{"compound": "trigonal As3BIn2", "space_group": "P3m1, no. 156", "system": "neutral arsenic vacancy defect (site 5 of 6), pure-element reservoirs, 48-atom supercell", "method": "PET-OMat-S (machine-learned potential)", "formation energy [eV]": 1.1}
{"compound": "IrPTe", "space_group": "P21/c", "system": "(001) surface, 9.1 Å film", "method": "DFT-PBEsol", "surface energy [J/m²]": 1.1}
{"compound": "hexagonal C2InMgZr4", "space_group": "P-6m2, no. 187", "system": "neutral indium vacancy defect, 32-atom host supercell", "method": "hybrid DFT (HSE06)", "density of states within about 0.4 eV of the Fermi level [states/eV per atom]": 0.443}
{"compound": "orthorhombic Au14GeMn", "space_group": "Amm2, no. 38", "method": "hybrid DFT (HSE06)", "density of states within about 0.4 eV of the Fermi level [states/eV per atom]": 0.297, "spin polarisation near the Fermi level [%]": -1.48, "largest spin moment on one atom [μB]": 4.539}
{"compound": "orthorhombic CaNi2P4(0 1 0)", "space_group": "Fddd, no. 70", "system": "d_slab = 4.6 Å", "method": "WC", "remark": "doubtful", "work function [eV]": 3.8}
{"compound": "orthorhombic Mo5Nb6Pt(0 0 1)", "space_group": "Immm, no. 71", "system": "d_slab = 20.3 Å", "method": "DFT (r2SCAN)", "mean distance to the nearest neighbour [Å]": 2.745, "distance between the film's outermost nuclei [Å]": 18.15, "shortest distance between two atoms [Å]": 2.675}
{"compound": "CoRuNi4Cu6", "space_group": "Cm", "method": "PET-OMat-S (machine-learned potential)", "transverse speed of sound in a polycrystal [km/s]": 2.730, "elastic Debye temperature [K]": 402.7}
{"compound": "tetragonal BaSr2Zn", "space_group": "P4mm, no. 99", "system": "neutral strontium vacancy defect (12-fold site), 32-atom host supercell", "method": "HISS", "density of states within about 0.4 eV of the Fermi level [states/eV per atom]": 0.929}